First-principles data

K2Pb2Ge2O7 (P-3), neutral vacancy on the oxygen sublattice (2-fold site), 26-atom cell, from the pure elements
functional: r2SCAN meta-GGA
formation energy: 3.72 eV

GaAlSb2 (C222), neutral Sb vacancy (site 2 of 2), 24-atom cell, from the pure elements
functional: PET-OMat-S (machine-learned potential)
formation energy: 2.84 eV

Ca3Sn (P63/m), neutral Ca vacancy, 24-atom cell, Ca-rich
functional: PET-MAD-S 1.6 (machine-learned potential)
formation energy: 0.57 eV

In5Se8 (I-4m2), neutral indium-on-selenium antisite defect (3-fold site), 26-atom cell, Se-rich
functional: DFT-LDA
remark: doubtful: it includes the strain energy of another functional's geometry
formation energy: 0.32 eV

ordered Ga0.75Al0.25P0.5Sb0.5 (Cmm2), neutral vacancy on the gallium sublattice (site 1 of 2), 32-atom cell, from the pure elements
functional: DFT (PBEsol)
formation energy: 2.26 eV

MgZn6O7 (R3m), neutral magnesium-on-zinc antisite defect (site 5 of 6), 42-atom cell, from the pure elements
functional: HSE06 hybrid DFT
remark: doubtful: it includes the strain energy of another functional's geometry
formation energy: -2.34 eV

HfSb2 (hafnium diantimonide) (P4/nmm), neutral vacancy on the antimony sublattice (5-fold site), 24-atom cell, Sb-rich
functional: HSE06 hybrid DFT
remark: doubtful: it includes the strain energy of another functional's geometry
formation energy: 2.56 eV

Sn2Si5C2Ge5 (P1), neutral C vacancy (next to 3 Si and 1 Sn), 28-atom cell, from the pure elements
functional: PET-OMAD-S (machine-learned potential)
formation energy: -1.23 eV

PtGaAl4 (Fddd), neutral platinum self-interstitial, 24-atom cell, from the pure elements
functional: DFT (PBEsol)
formation energy: -0.72 eV

orthorhombic La2CoO4, neutral vacancy on the cobalt sublattice, 28-atom cell, from the pure elements
functional: r2SCAN meta-GGA
remark: doubtful
formation energy: 0.04 eV

In3Ga3AlSb7 (Cm), neutral gallium-on-antimony antisite defect (site 6 of 7), 42-atom cell, from the pure elements
functional: HSE06 hybrid DFT
remark: doubtful
formation energy: 1.57 eV

Sr3ScIn12 (P4/mmm), neutral strontium self-interstitial, 32-atom cell, from the pure elements
functional: PET-OMat-S (machine-learned potential)
formation energy: 0.35 eV

HfIrCu4 (F-43m), neutral copper-on-iridium antisite defect, 24-atom cell, from the pure elements
functional: DFT (PBEsol)
formation energy: 0.61 eV

Ca3Pd2As4 (C2/m), neutral calcium-on-palladium antisite defect, 36-atom cell, from the pure elements
functional: PET-OMAD-S (machine-learned potential)
formation energy: 0.55 eV

ScTaRuIr (F-43m), neutral Sc vacancy, 32-atom cell, from the pure elements
functional: DFT-LDA
remark: doubtful: it includes the strain energy of another functional's geometry
formation energy: 2.81 eV

Ga6N2P3As (P3m1), neutral phosphorus-on-nitrogen antisite defect (site 1 of 2), 36-atom cell, from the pure elements
functional: SevenNet-l3i5 (machine-learned potential)
formation energy: -0.67 eV

In6GaP5As2 (Cm), neutral arsenic-on-phosphorus antisite defect (site 4 of 5), 42-atom cell, from the pure elements
functional: HSE06 hybrid DFT
remark: doubtful: it includes the strain energy of another functional's geometry
formation energy: -0.01 eV

TiNb2Pt (P42/mmc), neutral niobium-on-titanium antisite defect, 32-atom cell, from the pure elements
functional: r2SCAN+SOC
remark: doubtful: it includes the strain energy of another functional's geometry
formation energy: 0.34 eV

Mg2ScCu (P4mm), neutral copper-on-magnesium antisite defect (12-fold site), 32-atom cell, from the pure elements
functional: SevenNet-0 (machine-learned potential)
formation energy: 0.24 eV

Sc2PAs (P4/mmm), neutral As-on-P antisite, 32-atom cell, from the pure elements
functional: DFT (PBEsol)
formation energy: 0.24 eV

Sn3Ge3STe5 (P1), neutral S interstitial, 24-atom cell, from the pure elements
functional: DFT (PBEsol)
formation energy: 0.73 eV

In3Se2S (P3m1), neutral Se vacancy (site 1 of 4), 48-atom cell, from the pure elements
functional: vdW-DF3-opt2
remark: doubtful: it includes the strain energy of another functional's geometry
formation energy: 2.16 eV

Ga8N7P (Cm), neutral vacancy on the gallium sublattice (site 5 of 6), 32-atom cell, from the pure elements
functional: r2SCAN+D3(BJ)
formation energy: 6.55 eV

ScZn2 (P63/mmc), neutral Sc-on-Zn antisite (12-fold site), 36-atom cell, Zn-rich
functional: vdW-DF3-opt2
remark: doubtful: it includes the strain energy of another functional's geometry
formation energy: 1.74 eV